## ordered InSb0.75As0.25 in #215
DFT-PBEsol results
formation enthalpy: -0.1 eV atom⁻¹

## Cu2RhPt in I4/mmm, on the lattice of Ru2RhPt
DFT-PBE results
electronic DOS in a window of about ±0.2 eV centered on the Fermi energy: 1.514 states/eV per atom
average v_F: 2.555 10⁵ m/s

## ordered AlP0.5As0.5 in #115, under biaxial strain of -1% in the (001) plane
WC results
computed VBM–CBM gap: 1.0 eV

## VWN in P4/nmm
DFT-PBEsol results
formation enthalpy: -0.5 eV atom⁻¹